Calculated properties

## trigonal CdMg2S4Zn [P3m1], P3m1 atomic arrangement with 10% mixed pairs
r2SCANh results
remark: doubtful: it includes the strain energy of another functional's geometry
E_rel (reference: P3m1 ordering, 20% unlike pairs): -0.149 meV per atom